Calculated properties

Calculations on the gas-phase dissociative ionization e⁻ + PtCl2(cod) → PtCl2 + cod⁺ + 2 e⁻ (cod: 1,5-cyclooctadiene) with r2SCAN-D4//ωB97X-D3(BJ) (remark: not checked against measurements) yield a thermodynamic threshold (T = 0 K) of 11.62 eV.
With CCSD(T)//ωB97X-D3(BJ), we obtain for the gas-phase dissociative ionization e⁻ + Zr(iPr)Cl3 → Zr(iPr)Cl2⁺ + Cl + 2 e⁻ (remark: not checked against measurements) a thermodynamic threshold (T = 0 K) of 11.66 eV.
Calculations on the Mn(CO)5⁻ + SiH3 channel of dissociative attachment to Mn(SiH3)(CO)5 in the gas phase with r2SCAN-D4//ωB97X-D3(BJ) (remark: not checked against measurements; the double hybrid and the other functionals disagree) yield a thermodynamic threshold (T = 0 K) of -0.28 eV.
With ωB97M-V//ωB97X-D3(BJ), we obtain for the gas-phase dissociative electron attachment e⁻ + Mg(EtCp)F → MgF⁻ + EtCp (remark: not checked against measurements) a thermodynamic threshold (T = 0 K) of 2.08 eV.
With B2GP-PLYP-D3(BJ)//ωB97X-D3(BJ), we obtain for the gas-phase ion-pair formation e⁻ + ZrPh(OMe)3 → ZrPh(OMe)2⁺ (rearranged) + OCH3⁻ + e⁻ (remark: not checked against measurements) a thermodynamic threshold (T = 0 K) of 9.19 eV.
Calculations on the gas-phase dissociative ionization e⁻ + AlMe2(NMe2) → AlMe2 + NMe2⁺ (rearranged) + 2 e⁻ with ωB97M-V//ωB97X-D3(BJ) (remark: not checked against measurements) yield a thermodynamic threshold (T = 0 K) of 9.90 eV.
With CCSD(T)//ωB97X-D3(BJ), we obtain for the AlCl2(thf)⁺ + Cl dissociative-ionization channel of gas-phase AlCl3(thf) (one electron in, 2 electrons out) (thf: tetrahydrofuran) (remark: not checked against measurements) a thermodynamic threshold (T = 0 K) of 11.00 eV.
With B2GP-PLYP-D3(BJ)//ωB97X-D3(BJ), we obtain for the gas-phase dissociative electron attachment e⁻ + Mn(OH)(acac) → Mn(acac)⁻ + OH (acac: acetylacetonato) (remark: not checked against measurements) a thermodynamic threshold (T = 0 K) of 3.94 eV.
With CCSD(T)//ωB97X-D3(BJ), we obtain for the gas-phase ion-pair formation e⁻ + IrH(chd) → Ir(chd)⁺ + H⁻ + e⁻ (chd: 1,3-cyclohexadiene) (remark: not checked against measurements; some of this molecule's thresholds have a large triples correction) a thermodynamic threshold (T = 0 K) of 9.12 eV.
Calculations on the gas-phase dissociative electron attachment e⁻ + NiH(iPr-amd) → Ni(iPr-amd) + H⁻ (iPr-amd: N,N'-diisopropylacetamidinato) with ωB97M-V//ωB97X-D3(BJ) (remark: not checked against measurements) yield a thermodynamic threshold (T = 0 K) of 1.85 eV.
With B2GP-PLYP-D3(BJ)//ωB97X-D3(BJ), we obtain for the gas-phase dissociative electron attachment e⁻ + Cr(C6H6)(CO)2 → Cr(CO)2⁻ + C6H6 (remark: not checked against measurements; a ground state's spin is unsure; spin-contaminated) a thermodynamic threshold (T = 0 K) of 1.55 eV.
With r2SCAN-D4//ωB97X-D3(BJ), we obtain for the gas-phase dissociative electron attachment e⁻ + GaMe2(hmds) → GaMe2 + hmds⁻ (hmds: bis(trimethylsilyl)amido) (remark: not checked against measurements) a thermodynamic threshold (T = 0 K) of 1.45 eV.
Calculations on the gas-phase dissociative electron attachment e⁻ + BH(iPr)2 → B(iPr)2 + H⁻ with ωB97M-V//ωB97X-D3(BJ) (remark: not checked against measurements) yield a thermodynamic threshold (T = 0 K) of 3.71 eV.
With r2SCAN-D4//ωB97X-D3(BJ), we obtain for the gas-phase dissociative electron attachment e⁻ + Ni(CO)2(NCMe) → Ni(CO)(NCMe)⁻ (rearranged) + CO (NCMe: acetonitrile) (remark: not checked against measurements; the double hybrid and the other functionals disagree) a thermodynamic threshold (T = 0 K) of 0.86 eV.
Calculations on the gas-phase dissociative electron attachment e⁻ + Co(vtms)(CO)2(NO) → Co(vtms)(CO)2⁻ + NO (vtms: vinyltrimethylsilane) with r2SCAN-D4//ωB97X-D3(BJ) (remark: not checked against measurements; the double hybrid and the other functionals disagree) yield a thermodynamic threshold (T = 0 K) of 0.11 eV.
With B2GP-PLYP-D3(BJ)//ωB97X-D3(BJ), we obtain for the electron-induced heterolytic dissociation Cr(CO)4(PF3) → Cr(CO)3(PF3)⁻ + CO⁺ in the gas phase (remark: not checked against measurements) a thermodynamic threshold (T = 0 K) of 13.83 eV.